According to G0W0 from r²SCAN (with r²SCAN's spin-orbit coupling added), anti-Ruddlesden-Popper Ba4Sb2O has a computed E_g^dir (G0W0+SOC) of 1.33 eV and a computed energy difference between the lowest direct and fundamental quasiparticle gaps (G₀W₀ including spin–orbit coupling) of 0.00 eV.

According to r²SCAN+rVV10, LiZn2Cl5 [No. 4] has an ε(0) of 5.1.

At the r²SCAN, harmonic level, LaCuO3 [No. 167] shows an upper-to-lower edge frequency ratio of the lowest phonon band gap (r2SCAN, 1 if no gap) of 1, a highest frequency in the r²SCAN phonon dispersion of 608 cm^-1 and a min ω_opt(Γ) (r2SCAN, < 0 if imaginary) of 59 cm^-1.

At the r²SCAN+rVV10 level, KHgScSe3 [No. 63] shows a crystallographic density D_x of 5.48 g/cm3, an energy above the convex hull of competing phases of 68 meV atom⁻¹ and a cohesive energy per atom of 3.61 eV per atom.

At the r2SCAN level, CdP4 [No. 14] shows an electron density-of-states effective mass of 0.89 m0, a minimum directional electron effective mass of 0.35 m0, an effective electron mass m_n* in the direction of largest mass of 0.77 m0, a splitting between the lowest and next conduction bands at the conduction band minimum of 0.72 eV, a hole DOS mass of 0.30 m0 and a smallest principal effective mass of holes of 0.15 m0.

According to r²SCAN+rVV10, CeCl2F6 [C2] has a V_zz(Cl) of 75.23 10²¹ V/m², a η_Q(Cl) of 0.02, a ν_NQR(³⁵Cl) of 74.31 MHz and a ³⁵Cl NQCC of 148.61 MHz.

According to the Bethe-Salpeter equation (on r²SCAN's bands), CdAlCl4 [No. 2] has a total oscillator strength of the first bright excitonic transition of 2.39 per nm³, a ΔE_ST of 1229.4 meV, an oscillator strength of the first bright exciton along its strongest polarization direction of 7.2 per nm³, an E_b^BSE (lowest singlet exciton) of 1.022 eV, a first bright exciton energy above S_1 of 0.000 meV and an energy difference ΔE between the first non-dark singlet state and the lowest singlet state of 0.000 meV.

According to r²SCAN+rVV10, ZrSnO4 [No. 31] has an electron density-of-states effective mass of 0.43 m0, a minimum directional electron effective mass of 0.37 m0, an effective electron mass m_n* in the direction of largest mass of 0.56 m0, a splitting between the lowest and next conduction bands at the conduction band minimum of 1.27 eV, a hole DOS mass of 1.74 m0 and a smallest principal effective mass of holes of 1.66 m0.